First-principles data

Formula  Case  Theory  Remark  Result
pseudomorphic Zr overlayer on Mg(0001)  θ = 2 ML  r2SCAN+rVV10  -  workfunction 4.09 eV; nearest-neighbor distance from the first layer to substrate Mg 3.22 Å; surface-layer spin moment per atom, magnitude, from Hirshfeld analysis 0.98 Bohr magnetons; d-band centre of the outermost atomic layer, referenced to the Fermi energy 1.37 eV
outward diffusion of O at the Al-terminated γ-TiAl(110) surface  indices of the four-atom cell, the most weakly bound atom of an adsorbed layer of 4.4 O atoms/nm² (3 per cell), with the others left on the surface, from its most stable site up to 2.15 Å deep to that on the surface  BEEF-vdW on rescaled rev-vdW-DF2 geometries  not checked against measurements; the shallow and deep sites lie at nearly one depth  overall activation energy (no ZPE) 0.83 eV
interstitial H in amorphous In-Ga-Zn oxide (In:Ga:Zn = 2:1:2)  mean over sites  HSE06 (relaxed in HSE06) + transition-state theory with r2SCAN prefactors  a learned potential made the glass; not checked against measurements; only 4 of 28 sites gave a value; in r2SCAN it would probably ionise first at some sites; a larger cell would probably lower r2SCAN's barrier at most sites  log10 rate constant (s⁻¹) at 100 °C for transfer of H from metal to oxygen forming OH, lowest-barrier path, charge state -1 -6.6; log10 rate constant (s⁻¹) at 250 °C for transfer of H from metal to oxygen forming OH, lowest-barrier path, charge state -1 -0.9; log10 rate constant (s⁻¹) at 400 °C for transfer of H from metal to oxygen forming OH, lowest-barrier path, charge state -1 2.3
4H-silicon carbide  nearest-neighbor $\mathrm{V_{C}}$–$\mathrm{Al_{Si}}$ pair, 4H polytype, charge -2, spin 1/2, on the hexagonal site of Si and the quasi-cubic site of C, about Cs symmetry, nucleus: C with 4 Si at 1.89 to 1.90 Å, 4.82 Å from the atom with the most spin, mean of 2 alike  r2SCAN on HSE06 geometries  in a test radical the isotropic part was over 25% off the all-electron value  ¹³C Fermi contact term a 2.83 MHz; anisotropic ¹³C HFC A$_{aniso}$ (A∥ = A$_{iso}$ + 2A_aniso) 0.26 MHz
free-standing (110) slab of monoclinic (P21/c) Hf$_{0.5}$Zr$_{0.5}$O$_{2}$ with 3 cation layers  plane-by-plane Hf/Zr ordering, uncovered surfaces  HSE06 on r2SCAN+rVV10 geometries  not checked against measurements; it may have no barrier to the lower form; only metastable; the k-mesh can miss a band edge  χ (from bulk CBM, face with higher E$_{vac}$) 1.23 eV; E$_{vac}$ − E$_{CBM}$(bulk) at the face with the lower vacuum level 1.17 eV
OH-terminated a-MoO$_{3}$ (4.1 OH/nm²) as a model for molybdenum native oxide  reaction O-H* + Hf(NMe2)4 → O-Hf(NMe2)3* + HNMe2 (Hf(NMe2)4 = tetrakis(dimethylamido)hafnium) at a full inhibitor layer of (dimethylamino)trimethylsilane (bound by SiMe3(NMe2) + H* → SiC3H9* + C2H7N; 2.7 per nm²), A = 1.46 nm², P = 10 Pa  transition-state theory on r2SCAN+rVV10  not checked against measurements; a surface atom is drawn up, over an unknown barrier; from a constrained structure, not a true saddle; may be too low, as electrons probably enter the slab's coarsely sampled conduction band; one patch of a glass that a learned potential made; the top may be a constrained point on the way into the layer; with estimated vibrations  base-10 logarithm of the per-site net rate in s⁻¹ at 150 °C, assuming no competing reactions -3.8; base-10 logarithm of the per-site net rate in s⁻¹ at 250 °C, assuming no competing reactions -3.8; base-10 logarithm of the per-site net rate in s⁻¹ at 350 °C, assuming no competing reactions -3.7
COS on clean Cu(111)  molecular adsorption, coverage 1.14 nm⁻²  r2SCAN+rVV10  at best metastable, as a reacted form is lower in r2SCAN+rVV10  total Bader charge summed over the adsorbate atoms, net of nuclear charge -0.01 e; adsorbate-induced work-function shift, Δφ -0.38 eV
clean Cu$_{2}$O(111) surface  ordered monolayer of the sulfonic acid C10H5F17O3S (R-SO3H → RSO3* + H*, R = 1H,1H,2H,2H-perfluorodecyl, H* on a surface anion), molecular coverage 1.61 nm⁻², 1 per periodic cell  rev-vdW-DF2  a non-stoichiometric surface may be more stable; includes a rearrangement of the surface  N$_{gauche}$ in the tails 0 per cell; mean molecule–substrate bond count 1 per molecule; bond distance between the adsorbate O and the surface Cu 1.86 Å